Computed values

PW91 run on Ca4AsPO (I4mm), 1 + 1 superlattice finished: calculated band gap = 1.28 eV
PBE+D2 run on NbS2, two-dimensional structure, bilayer, one layer rotated by 180°, S directly above S finished: calculated band gap = 0.00 eV
GGA-PBEsol run on PdCo2Pt (C2/m) finished: density of states within about 0.4 eV of the Fermi level = 1.150 states/eV per atom, spin polarisation near the Fermi level = -65.36 %, largest spin moment on one atom = 1.860 μB
MACE-MPA-0 (machine-learned potential) run on Hf2Mo2CN3 (P3m1) finished: elastic constant C44 = 87.88 GPa, highest zone-centre vibration of the computed cell = 514.7 cm⁻¹, Poisson's ratio (Hill average) = 0.315, longitudinal speed of sound in a polycrystal = 6.107 km/s, transverse speed of sound in a polycrystal = 3.176 km/s, elastic Debye temperature = 471.1 K
HSE run on Bi2Se3, two-dimensional structure finished: calculated smallest direct gap = 1.806 eV
GGA-PBE run on HfTiZr2N4 (P-6m2), 2 + 2 superlattice finished: density of states within about 0.4 eV of the Fermi level = 0.296 states/eV per atom
rev-vdW-DF2 run on Si, two-dimensional structure finished: work function = 4.70 eV
r2SCAN+D3(BJ) run on SnSe2, two-dimensional structure finished: formation energy = -0.36 eV per atom
DFT-LDA run on NbTa2N3 (P-6) (remark: doubtful: it includes the strain energy of another functional's geometry) finished: formation energy = -1.58 eV per atom
GGA-PBE run on ZnCdSeTe (P3m1) finished: electron effective mass = 0.08 electron masses
GGA-PBEsol run on Sn2S3Te (C2) finished: volume = 30.2 Å³ per atom
GGA-PBEsol run on WMoN2 (P3m1), SL with (m, n) = (2, 2) finished: volume = 9.9 Å³ per atom